Simulation summary

HSE06 hybrid DFT gives Co₅As in Cmmm, No. 65 (remark: doubtful: the cell isn't fully relaxed) a magnetization M of 1.61 μB/atom.